Calculated properties

| compound | symmetry | system | method | result | measured |
|---|---|---|---|---|---|
| fluorite-type Al2Cu (110) surface | - | slab thickness = 12.3 Å | DFT-PBE | average distance from each atom to its closest neighbor 2.497 Å; film thickness t from the outermost nuclear positions 10.25 Å; shortest interatomic distance 2.491 Å | - |
| InAlAsP | Pmm2, #25 | neutral As-site vacancy, 32-atom supercell, elemental reference states | DFT-PBEsol | energy of formation 2.94 eV | - |
| In4NPAs2 | R3m | (11-20) surface, 6.1 Å film | DFT-PBEsol | CBM depth below vacuum 4.47 eV | - |
| TiVO4 | Cmmm, #65 | - | DFT-PBE | lattice parameter a 6.517 Å; unit-cell edge length b 6.576 Å; unit-cell parameter c 2.903 Å; ρ 4.346 g cm⁻³; average distance from each atom to its closest neighbor 1.935 Å; shortest interatomic distance 1.926 Å | - |
| InGaAl2N4 | I-4 | - | DFT-PBEsol | lattice parameter a 4.564 Å; unit-cell parameter c 9.056 Å; ρ 5.186 g cm⁻³; average distance from each atom to its closest neighbor 1.934 Å; shortest interatomic distance 1.892 Å | - |
| AgI | I4/mmm, #139 | -0.8% biaxial strain in the (001) plane | DFT-PBE | theoretical width of the largest electronic gap close to EF 0.450 eV; theoretical energy of the lowest unoccupied state relative to the highest occupied state 0.450 eV | unstrained AgI (wurtzite, P63mc): band gap 2.8 eV (300 K) |
| Ba2SrHfTi2O9 | Cmmm, #65 | - | DFT-r2SCAN | formation energy per atom -3.55 eV/atom | - |
| PbSnSTe | R3m | neutral Sn vacancy, 28-atom cell | DFT-PBE | mean outward displacement of first-shell atoms from the defect site 0.078 Å; maximum host-atom displacement Δr_max 0.297 Å | - |
| SnSi2CGe2 | Cm | (010) surface, 7.4 Å film | r2SCAN+D3(BJ) | theoretical smallest direct gap 0.516 eV | - |
| NbSnS2Se2 | P3m1, #156 | S-site Bi (next to 3 Nb), 1 out of 8 | r2SCAN+rVV10 | density of states within about 0.4 eV of the Fermi energy 0.326 states/eV per atom | - |
| FeNiSi4 | R-3m | Cu substituting for Fe, 1 in 4 | DFT-r2SCAN | density of states within about 0.4 eV of the Fermi energy 0.271 states/eV per atom | - |
| SnPtS4 | C2/m, #12 | 2D slab, 1-layer-thick film | PBE0@PBE | theoretical E_gap 2.75 eV | - |